Crystal, Symmetry, Theory, Result
Ba4B8TeO19, Cc, HSE06, calculated least direct gap 5.72 eV; calculated band gap with spin-orbit coupling 5.65 eV; calculated least direct gap with spin-orbit coupling 5.73 eV
YInSeS, R3m, r2SCAN+rVV10, electron mass (in the ab plane) 0.75 m_e; electron mass (along c) 1.0 m_e
C14H9BrN2O2, P21, r2SCAN + SOC, valence spin splitting 2 meV; conduction spin splitting 1 meV
Pd7Bi, Fm-3m, r²SCAN, unscreened plasma energy of free electrons 3.07 eV; plasmonic quality −ε1/ε2 at 633 nm 0.46; sunlight absorbed by an opaque piece 34 %; daylight through a 10 nm film 21 %; mean interband ε2 from 800 to 2500 nm 58
Y2PdZn, P2_1/m, r²SCAN, states at the Fermi level 0.77 per eV per atom
C16H13BrN2O2, P-1, r2SCAN+rVV10, electron density of states mass 10 m_e; effective density of conduction states at 300 K 8e+20 per cm³; distance to the next conduction band 0.01 eV; hole mass 19 m_e; hole density of states mass 11 m_e; effective density of valence states at 300 K 9.2e+20 per cm³
Rb2KAgCl4, Cmcm, r2SCAN+rVV10 shifted to the HSE06 gap, onset of direct absorption at 1 per μm 4.69 eV; calculated onset above band gap 0.07 eV; onset of direct absorption at 10 per μm 5.28 eV; direct absorption at 589 nm 0.00 per μm; efficiency of an ideal solar cell 0.5 μm thick by direct absorption 0.0 %
RbVO2(SeO4)·3H2O, P21, r2SCAN shifted to the HSE06 gap, onset of direct absorption at 1 per μm 4.99 eV; calculated onset above band gap 0.39 eV; onset of direct absorption at 10 per μm 5.58 eV; direct absorption at 589 nm 0.00 per μm; efficiency of an ideal solar cell 0.5 μm thick by direct absorption 0.0 %
Y2Au4ZnAl3, P-4m2, r²SCAN, calculated band gap with spin-orbit coupling 0.00 eV
NaLuMo2O8, I-4, r²SCAN, "electrons per atom (filled shells, Lu 5d) 1.1; band centre from the valence band top (filled shells, Lu 5d) -3.14 eV; electrons per atom (filled shells, Lu 4f) 14; band centre from the valence band top (filled shells, Lu 4f) -2.00 eV; electrons per atom (filled shells, Mo 4d) 3.4; band centre from the valence band top (filled shells, Mo 4d) -3.97 eV"
Na3Cu(NO3)(P2O7)·3H2O, P2_1/m, r²SCAN, elastic constant (C46) -3.9 GPa
(SCl3)(AsF6), P2_12_12_1, r2SCAN+rVV10 shifted to the HSE06 gap, onset of direct absorption at 1 per μm 5.25 eV; calculated onset above band gap 0.04 eV; onset of direct absorption at 10 per μm 5.72 eV; direct absorption at 589 nm 0.00 per μm; efficiency of an ideal solar cell 0.5 μm thick by direct absorption 0.0 %